First-principles data

When BaCdS2 in R-3m is calculated with rMS-RPBEl, the harmonic mean of the directional hole effective masses is 1.049 m_e.
When BiSbIn2O6 in Pmn2_1 is calculated with r²SCAN, the theoretical smallest valence-to-conduction band gap at the same k-point is 2.510 eV.
When MgPb2Br5Cl in Cm is calculated with r²SCAN, the low-frequency dielectric constant is 13.5.
When Tl4H3F in I4/mmm is calculated with HSE, the theoretical energy gap is 0.00 eV.
We ran rVV10 on GeSb2S4 in R-3m (-2% equibiaxial strain in (0001)) and found that its wavenumber of the lowest-lying optical phonon at the Brillouin zone centre (negative if imaginary) is 39.20 cm^-1.
When delafossite PdCoO2 in R-3m (+1.5% uniaxial deformation along [1-100]) is calculated with mTASK, the electronic DOS in a window of about ±0.2 eV centered on the Fermi energy is 0.113 states/eV per atom.
We ran r²SCAN on TiMoSi2C4 in P3m1 and found that its atomic volume is 11.7 Å^3/atom.
We ran CHGNet 0.3.0 (machine-learned potential) on Cu3Au-type VIr3 (remark: without LO-TO splitting) and found that its top zone-centre optical mode is 170 cm^-1.
When Ga4TeSeS2 in Cm ((100) biaxial strain, ε_∥ = +2%, ε_⊥ = 0) is calculated with HSEsol, the theoretical energy gap is 1.27 eV.
When Cs2KInCl6 in R-3 is calculated with MS2 (remark: doubtful: it includes the strain energy of another functional's geometry), the E_mix (ref. K3InCl6 and Cs3InCl6, both R-3) is -26.50 meV atom⁻¹.
When La6Zn4AlGa in I4/mmm is calculated with GGA-PBEsol, the compression modulus is 53 GPa.
We ran GGA-PBEsol on Sc2InN3 in I4/mmm (+1.5% equibiaxial strain in (001)) and found that its atomic volume is 11.9 Å^3/atom.
We ran r²SCAN on Pt6AuBi in Fm-3m (remark: without LO-TO splitting) and found that its top zone-centre optical mode is 164 cm^-1.
When InGa3Sb2As2 in Pm is calculated with MACE-MPA-0+D3(BJ) (machine-learned potential), the modulus of rigidity (Hill average) is 25.97 GPa, the E_VRH is 67.23 GPa, the max. Γ phonon freq. (computed cell) is 239.4 cm^-1, the E_mix (ref. InGa3Sb4 and InGa3As4, both Pm) is 20.63 meV atom⁻¹, the ν (Hill average) is 0.294 and the theoretical Vickers hardness (H_v, empirical model) is 3.922 GPa.
We ran TASK on inverse Heusler Ti2CoGa (remark: doubtful) and found that its electronic DOS in a window of about ±0.2 eV centered on the Fermi energy is 0.577 states/eV per atom, its mean Fermi speed is 2.127 10⁵ m/s, its spin polarization near the Fermi level is 91.52 % and its largest local magnetic moment (spin contribution) is 1.473 μ_B.
We ran r²SCAN on ordered Hf0.5Zr0.5Re2 in F-43m and found that its atomic volume is 17.2 Å^3/atom.